DFT results

Q: What does r2SCAN meta-GGA give for Pb on the Ag site (Pb$_\text{Ag}$) in VAgSrO$_{4}$ (space group P2$_{1}$/m, No. 11) (1 in 4) (remark: doubtful: a missing or small moment may come from starting with too little spin, or none)?
A: The theoretical widest gap near the Fermi level is 2.546 eV and the theoretical gap between filled and empty levels is 0.000 eV.

Q: What does HSE06 hybrid DFT give for Y on the Lu site (Y$_\text{Lu}$) in M'-lutetium tantalate (1 in 4)?
A: The theoretical widest gap near the Fermi level is 5.713 eV and the theoretical gap between filled and empty levels is 5.713 eV.

Task: estimate the HSE06 hybrid DFT result for vanadium on the Zr site in a sheet of zirconium(IV) sulfide (11.1% V) (remark: doubtful).
Answer: theoretical widest gap near the Fermi level 1.334 eV and theoretical gap between filled and empty levels 1.334 eV

Measurements on BeO (P63mc) find a band gap of 10.4 eV.
Task: estimate the HSE12 result for wurtzite beryllia (space group P6$_{3}$mc, No. 186).
Answer: theoretical widest gap near the Fermi level 10.17 eV and theoretical gap between filled and empty levels 10.17 eV

Task: estimate the B3PW91 result for Al$_{5}$B$_{20}$C$_{2}$N$_{23}$ (space group P1, No. 1) (far pair) (remark: doubtful: the moment doesn't fit the electron count, so bands are partly filled on this k-mesh).
Answer: theoretical widest gap near the Fermi level 3.046 eV, theoretical gap between filled and empty levels 0.000 eV, net spin moment of the cell 1 μB and largest spin moment on one atom 0.332 μB

Task: estimate the HSE06 hybrid DFT result for As on the Si site (As$_\text{Si}$) in thortveitite-type scandium disilicate (1 in 8).
Answer: theoretical widest gap near the Fermi level 3.611 eV, theoretical gap between filled and empty levels 1.687 eV, net spin moment of the cell 1 μB and largest spin moment on one atom 0.189 μB

Q: What does N12 give for La$_{2}$C$_{2}$N$_{4}$O (space group C2/c, No. 15)?
A: The theoretical widest gap near the Fermi level is 3.042 eV and the theoretical gap between filled and empty levels is 3.042 eV.

Q: What does r²SCAN+D4 give for a neutral S vacancy (V_S) (next to 1 Be, 2 Hg and 1 Zn) in Be₂HgZnS₄ (space group Cm) (supercell of 32 atoms)?
A: The theoretical widest gap near the Fermi level is 2.569 eV and the theoretical gap between filled and empty levels is 2.569 eV.

Task: estimate the DFT (PBEsol) result for neutral interstitial O (O$_\text{i}$) in Cd$_{6}$SSe$_{5}$ (space group P31m, No. 157) (36-atom cell).
Answer: theoretical widest gap near the Fermi level 0.573 eV and theoretical gap between filled and empty levels 0.573 eV

Task: estimate the HSE06 hybrid DFT result for Cd$_{8}$S$_{4}$SeTe$_{3}$ (space group Pm, No. 6).
Answer: theoretical widest gap near the Fermi level 1.006 eV and theoretical gap between filled and empty levels 1.006 eV

Q: What does DFT-LDA give for molybdenum oxytrichloride (space group P2$_{1}$/c, No. 14) (remark: doubtful)?
A: The theoretical widest gap near the Fermi level is 1.395 eV.

Experimentally, Mg2SiO4 (forsterite, Pnma) has a band gap of 8.4 eV (single crystal).
Q: What does DFT-LDA give for spinel magnesium orthosilicate?
A: The theoretical widest gap near the Fermi level is 5.052 eV and the theoretical gap between filled and empty levels is 5.052 eV.